Calculated properties

Within r2SCAN+rVV10 with HSE06 band edges, vanadium (V, which isn't a vacancy) on Mo's site in 2H-MoTe2 (P63/mmc) (in the growth that favours it most, with chemical potentials relative to the elements of -0.95 eV for V and -0.2 eV for Mo) (remark: not checked against measurements) is found to have a formation energy (charge 0, Fermi level at VBM) of 0.82 eV, a formation energy (charge -1, Fermi level at VBM) of 1.17 eV and a formation energy with the Fermi level at midgap of 0.58 eV. A Ni interstitial defect in ordered Ga0.75Al0.25P (P-43m, no. 215) (ordered alloy, under the most favorable growth conditions for the defect, Δμ_Ni = -0.47 eV relative to the elemental phase) was studied in r2SCAN with HSE06 band edges (remark: a lower state may be missing; an unsure finite-size correction; not checked against measurements), where its formation energy (charge +3, Fermi level at VBM) equals 2.11 eV. Cr substituting for Ga in ordered Ga0.5Al0.5Sb (P-4m2, no. 115) (alloy with ordered site occupancies, growth conditions best suited to forming the defect, μ_Cr − μ_Cr(elemental) = -0.13 eV, μ_Ga − μ_Ga(elemental) = -0.24 eV) was studied in r2SCAN+rVV10 with HSE06 band edges (remark: the defect may not keep this charge in a larger cell; not checked against measurements), where its formation energy (charge +1, Fermi level at VBM) equals 1.60 eV. Si on In's site in InAlP2 (P-4m2) (in the growth that favours it most, with chemical potentials relative to the elements of 0 eV for Si and -0.39 eV for In) was studied in r2SCAN with HSE06 band edges (remark: not checked against measurements), where its formation energy (charge +1, Fermi level at VBM) equals -0.91 eV, its formation energy (charge -1, Fermi level at VBM) equals 3.63 eV and its formation energy with the Fermi level at midgap equals 0.22 eV. Within r2SCAN with HSE06 band edges, Pd on Al's site in Al7BN8 (Cm) (an ordered alloy, on the 4b site with 4 N neighbours at a mean 1.90 Å, in the growth that favours it most, with chemical potentials relative to the elements of -0.13 eV for Pd and -2.23 eV for Al) (remark: the host itself is unstable; the chemical potentials are unsure; not checked against measurements) is found to have a formation energy (charge +3, Fermi level at VBM) of 1.00 eV, a formation energy (charge +2, Fermi level at VBM) of 1.99 eV, a formation energy (charge +1, Fermi level at VBM) of 3.19 eV, a formation energy (charge 0, Fermi level at VBM) of 4.62 eV, a formation energy (charge -1, Fermi level at VBM) of 7.13 eV and a formation energy (charge -2, Fermi level at VBM) of 10.29 eV. Within r2SCAN with HSE06 band edges, C substituting for O in rutile GeO2 (P4_2/mnm, no. 136) (at the chemical-potential limit giving the lowest formation energy, Δμ(C) = 0 eV, Δμ(O) = -2.73 eV (elemental references)) (remark: an unsure finite-size correction; not checked against measurements) is found to have a formation energy (charge +6, Fermi level at VBM) of -4.18 eV, a formation energy (charge +5, Fermi level at VBM) of -2.21 eV and a formation energy (charge +4, Fermi level at VBM) of -1.70 eV. Te substituting for Se in ordered ZnSe0.25S0.75 (P-43m, no. 215) (alloy with ordered site occupancies, growth conditions best suited to forming the defect, μ_Te − μ_Te(elemental) = 0 eV, μ_Se − μ_Se(elemental) = -0.56 eV) was studied in r2SCAN with HSE06 band edges (remark: the defect may not keep this charge in a larger cell; not checked against measurements), where its formation energy (charge +1, Fermi level at VBM) equals 0.81 eV. Within r2SCAN with HSE06 band edges, Sc substituting for Pb in tetragonal TiPbO3 (at the chemical-potential limit giving the lowest formation energy, Δμ(Sc) = -5.62 eV, Δμ(Pb) = 0 eV (elemental references)) (remark: not checked against measurements) is found to have a formation energy (charge +1, Fermi level at VBM) of -0.95 eV, a formation energy (charge 0, Fermi level at VBM) of 2.01 eV and a formation energy with the Fermi level at midgap of 0.57 eV. Within r2SCAN with HSE06 band edges, Y substituting for W in WO3 (P2_1/c, no. 14) (at the chemical-potential limit giving the lowest formation energy, Δμ(Y) = -8.69 eV, Δμ(W) = -5.96 eV (elemental references)) (remark: not checked against measurements) is found to have a formation energy (charge -1, Fermi level at VBM) of 6.59 eV. Se substituting for O in ordered Hf0.5Zr0.5O2 (Cmmm, no. 65) (occupying the 4j Wyckoff position, mean distance 2.10 Å to 2 Hf and 1 Zr neighbours, chemical potentials set to their elemental values) was studied in HSE06 (remark: an unsure finite-size correction; not checked against measurements), where its formation energy (charge +6, Fermi level at VBM) equals -5.89 eV. N substituting for O in monoclinic ZrO2 (Wyckoff 4e, first shell of 3 Zr + 1 O, mean neighbour distance 2.21 Å, at the chemical-potential limit most favourable to the defect (N: -1.03 eV, O: -4.17 eV, zero = pure element)) was studied in r2SCAN with HSE06 band edges (remark: not checked against measurements), where its formation energy (charge +1, Fermi level at VBM) equals 0.65 eV. A Cr interstitial defect in c-BP (growth conditions chosen to minimise the dopant's formation energy, Cr chemical potential -0.51 eV referenced to the element) was studied in r2SCAN with HSE06 band edges (remark: a lower state may be missing; the defect may not keep this charge in a larger cell; an unsure finite-size correction; not checked against measurements), where its formation energy (charge +3, Fermi level at VBM) equals 4.40 eV.